Computed values

| Formula | Symmetry | Method | Elastic constant C33 [GPa] | Elastic constant C44 [GPa] | Highest zone-centre vibration of the computed cell [cm⁻¹] | Poisson's ratio (Hill average) | Longitudinal speed of sound in a polycrystal [km/s] | Transverse speed of sound in a polycrystal [km/s] |
|---|---|---|---|---|---|---|---|---|
| PbMgP₂ | I4̄2d | PBEsol | 72.97 | 31.42 | 354.5 | 0.319 | 4.215 | 2.175 |